Simulation summary

Q: What does PBEsol + transition-state theory with r2SCAN vibrations give for Ni2Si (Pnma) (0.2 at.% excess Ni) (remark: the same calculation in r2SCAN missed its lab check on diffusion in compounds; a lower path may exist)?
A: The activation energy for net-transport (not tracer) diffusion of Ni along the b axis at 300 °C is 1.93 eV, the log10 of the mass-transport (non-tracer) diffusion coefficient of Ni along the b axis in cm²/s at 100 °C is -28.9, the log10 of the mass-transport (non-tracer) diffusion coefficient of Ni along the b axis in cm²/s at 300 °C is -20.8 and the log10 of the mass-transport (non-tracer) diffusion coefficient of Ni along the b axis in cm²/s at 400 °C is -18.2.

Task: estimate the HSE06 + one-dimensional multiphonon theory result for W(i) in hexagonal GaN (total magnetization (μB): 1 for q = +3, 2 for q = +2, metastable minimum for q = +3) (remark: the carrier changes its orbital on the way; from an extrapolated curve; the repulsion is overstated; depends on where the coupling is taken; such values missed their lab check badly, and real capture can be far faster).
Answer: direct multiphonon-emission cross section for valence-band hole capture at 300 K, q = +2 8.6e-22 cm², direct multiphonon-emission cross section for valence-band hole capture at 150 K, q = +2 1.9e-23 cm², direct multiphonon-emission cross section for valence-band hole capture at 450 K, q = +2 7.1e-21 cm², Cp (300 K, direct multiphonon capture, defect charge q = +2 before capture) 8.6e-15 cm³/s and activation energy of the hole capture cross section near 300 K for charge state +2 0.14 eV

Q: What does rev-vdW-DF2 give for an adlayer of acac on Si-terminated MnP-type RhSi(011) (axes b < a < c) (1.58 nm² cell, acac: acetylacetonate) (remark: not checked against measurements)?
A: The average formation energy ΔE_form per adsorbed species at 0.6 adsorbates/nm², with gaseous CH4, H2O and H2 as references is 3.70 eV, the average formation energy ΔE_form per adsorbed species at 1.3 adsorbates/nm², with gaseous CH4, H2O and H2 as references is 3.69 eV, the average formation energy ΔE_form per adsorbed species at 1.9 adsorbates/nm², with gaseous CH4, H2O and H2 as references is 3.71 eV, the average formation energy ΔE_form per adsorbed species at 2.5 adsorbates/nm², with gaseous CH4, H2O and H2 as references is 3.69 eV and the average formation energy ΔE_form per adsorbed species at 3.2 adsorbates/nm², with gaseous CH4, H2O and H2 as references is 3.99 eV.

Q: What does DFT-r2SCAN give for an O atom (bonded to 3 In and 1 Ga; 2.71 Å from the defect) at interstitial H (charge -1; as H on metal; nearest metals Ga at 1.5 Å, Ga at 2.6 Å, Ga at 2.9 Å, In at 2.9 Å and In at 3.3 Å) in amorphous InGaO_x (In/Ga = 2/1) (remark: not checked against measurements; a learned potential made the glass; usually not the lowest form at this charge; includes a lasting rearrangement of the glass; without the cell's charged background, about 0.2 eV higher per unit of positive charge; with the core hole its sign may differ)?
A: The O 1s BE shift (initial state only) vs. mean O BE of the defect-free film is 0.32 eV and the ΔEB(O 1s, initial state) with respect to the same site in the defect-free cell is 0.04 eV.

Q: What does rev-vdW-DF2 give for CH3CHC adsorbed on Ir(111)?
A: The adsorbate net charge from Bader charge analysis is -0.27 e, the adsorption-induced work function shift Δφ for a surface area of 1.03 nm² per adsorbate is -0.59 eV and the largest harmonic frequency of the adsorbed species is 3017 cm-1.

Task: estimate the r2SCAN ΔSCF on r2SCAN+rVV10 geometries result for an N atom (in C6H19N2Si, which has no bond to the surface; bonded to H, 2 C and Si; donating an H bond to O) of reacted SiMe2(NMe2)2 (turned into C6H19N2Si (with H from the slab, with no bond to the surface)) on TiN(111) with a complete O monolayer at the would-be N positions and 1/3 ML of H bound to O (θ = 1.08 nm⁻²) (remark: not checked against measurements; an idealized termination; other products may be lower).
Answer: initial-state part of the N 1s shift (relative to N bonded to 2 C and Si in gaseous SiMe2(NMe2)2, after adding the adsorbate-free surface's work function) 3.31 eV

Task: estimate the rev-vdW-DF2//r2SCAN+rVV10 result for the reaction N-H* + HfCpCl3 → N-HfCl3* + CpH (HfCpCl3 = trichloro(cyclopentadienyl)hafnium) on amorphous Si3N4 film surface with NH2 and NH site densities of 4.3 and 4.3 nm⁻², respectively (slab cell with a surface area of 1.16 nm²) (remark: r2SCAN+rVV10 missed its lab check on barriers; its edge-sharing tetrahedra may be unusually reactive; one patch of a glass that a learned potential made; the slab has a lower form).
Answer: activation barrier from the adsorbed state 1.66 eV and apparent activation energy relative to the separated reactants 0.38 eV

Task: estimate the ωB97M-V//ωB97X-D3(BJ) result for the gas-phase ion-pair formation e⁻ + BH(CO) → B(CO)⁺ + H⁻ + e⁻ (remark: not checked against measurements).
Answer: thermochemical threshold at 0 K 12.16 eV

Q: What does ωB97M-V//ωB97X-D3(BJ) give for gaseous Mo(OH) (name: hydroxomolybdenum)?
A: The Mo 5s character of the added electron's orbital in the geometry-optimised anion is 87 %, the residual weight of the relaxed anion's extra-electron orbital after projecting out the occupied free-atom shells is 8 % and the r.m.s. radius of the attached electron's orbital in the geometry-optimised anion is 2.8 angstrom.

Q: What does r2SCAN ΔSCF give for an O atom (bonded to 1 W at 1.85 Å and 1 Hf at 1.95 Å with an angle of 127°; 2.7 Å from the defect's centre; 1.5 Å into the orthorhombic Hf0.5Zr0.5O2 from the electrode's outer plane that the polarization points away from) at F on O's site (1.9 Å into the orthorhombic Hf0.5Zr0.5O2 from the electrode's outer plane that the polarization points away from) in a stack of orthorhombic-phase Hf0.5Zr0.5O2 layer contacted on both sides by W(001), with oxygen added at 6.0 atoms nm⁻² (remark: atoms' shifts narrowly missed their lab check; one small model of the interface; the stack has a lower, rebuilt form)?
A: The O 1s core-level shift (CLS) referenced to the same atom in the defect-free cell is 0.31 eV.

Q: What does ωB97X-D3(BJ) give for gaseous Co(HCOO)(CO)2?
A: The dipole moment is 2.16 D.

Task: estimate the r2SCAN+rVV10//rev-vdW-DF2 result for the reaction Ru(tmm)(CO)3* → Ru(CH2C(CH)CH2)(CO)3* + H* on Ru(0001) precovered with 3.1 tmm per nm² (1.59 nm² cell, tmm: trimethylenemethane) (remark: the same calculation in rev-vdW-DF2 missed its lab check on clean surfaces' barriers; it binds differently on the clean surface).
Answer: ΔΔE_TS (covered − clean, each vs. gas phase) 3.80 eV

Q: What does PBE0-D3(BJ)/SMD//B3LYP-D4 give for H2O2-mediated Ge–O bond scission in the GeO2 model cluster GeCl(OH)2-OGeH3 in water without cleavage of the etchant's O–O bond (3 extra explicit H2O, [etchant] = 1 M, associative pathway) (remark: this method missed its lab check)?
A: The reactant-complex free energy at 25 °C, referenced to the free reactants is 12.3 kJ mol⁻¹, the ΔG‡(TS1) vs. separated reactants (Ge–O formation + H transfer, 25 °C) is 41.2 kJ mol⁻¹, the ΔG for forming the first intermediate, an adduct, from the separate reactants at 25 °C is 36.1 kJ mol⁻¹, the Gibbs energy ΔG of transition state 2 (transfer of hydrogen) relative to the infinitely separated reactants at 25 °C is 38.2 kJ mol⁻¹, the G_rel of intermediate 2 (adduct, 25 °C, reference: reactants at infinite separation) is 37.2 kJ mol⁻¹ and the free energy of the third transition state (Ge-O bond breaking) with respect to the isolated reactants at 25 °C is 51.8 kJ mol⁻¹.

Task: estimate the HSE06 on r2SCAN+rVV10 geometries result for a 180°-twisted PtSe2 bilayer with AbC AcB stacking (compressive normal stress of 4 GPa across the layers, letters run bottom to top, capital letters denote anions) (remark: not checked against measurements).
Answer: calculated band gap Eg 0.9 eV

Q: What does DD-r2SCAN give for O(i)–H(i) in InGaZnO4 (P2/m) (cation-ordered cell, M = 0 μB at charge +1, M = 1 μB at charge 0, metastable structure in charge state +1) (remark: one charge is never the lowest (negative U))?
A: The ΔQ (+1/0) is 9.67 amu^½ Å and the largest single-atom relaxation between charge states +1 and 0 is 1.30 angstrom.

Q: What does LAK on r2SCAN geometries give for an In atom (bonded to 6 O; 3.71 Å from the defect) at an O vacancy holding one H (charge +1; as H on metal; the missing O was bonded to 4 In; nearest metals In at 2.0 Å, In at 2.1 Å, In at 2.2 Å, In at 2.8 Å and In at 3.7 Å) in amorphous In-Ga-Zn oxide (In:Ga:Zn = 4:1:1) (remark: such values missed their lab check, which had only other elements; a learned potential made the glass)?
A: The ¹¹⁵In quadrupole coupling C_Q (eQV_zz/h) is 257 MHz.